Calculated properties

Crystal	Space group	Case	Theory	E_exf (HSE06, no dispersion) [meV/Å^2]
manganese diiodide	P-3m1, No. 164	scheme: MBD-FI, parts: layers	HSE06 without dispersion (on r²SCAN+rVV10's structures)	-1.3
Ca3Cu2Pb2P4	P-3m1, No. 164	scheme: MBD-FI, parts: layers	the tool for HSE06 with many-body dispersion	3.8
SrBi2O4	C2/m, No. 12	scheme: MBD-FI, parts: layers	HSE06 without dispersion (on r²SCAN+rVV10's structures)	0.8
TiTe5	Cmcm, No. 63	scheme: MBD-FI, parts: layers	HSE06 without dispersion (on r²SCAN+rVV10's structures)	0.0
Mg4NiO4(OH)2	R-3m	scheme: MBD-FI, parts: layers	HSE06 without dispersion (on r²SCAN+U+rVV10's structures)	8.7
ZrSI	Pmmn, No. 59	scheme: MBD-FI, parts: layers	HSE06 without dispersion (on r²SCAN+rVV10's structures)	-1.9
Pb3(BO3)2	C2/m, No. 12	scheme: MBD-FI, parts: layers	HSE06 without dispersion (on r²SCAN+rVV10's structures)	1.6
Bi2Sn3Te6	R-3m, No. 166	scheme: MBD-FI, parts: layers	HSE06 without dispersion (on r²SCAN+rVV10's structures)	-0.2
InVTe2O8	P21/c, No. 14	scheme: MBD-FI, parts: layers	HSE06 without dispersion (on r²SCAN+U+rVV10's structures)	5.2
palladium(II) iodate	Pbca, No. 61	scheme: MBD-FI, parts: layers	HSE06 without dispersion (on r²SCAN+rVV10's structures)	16.7
TaPtTe5	Cmcm, No. 63	scheme: MBD-FI, parts: layers	HSE06 without dispersion (on r²SCAN+rVV10's structures)	0.7
thallous carbonate	C2/m, No. 12	scheme: MBD-FI, parts: layers	HSE06 without dispersion (on r²SCAN+rVV10's structures)	-1.8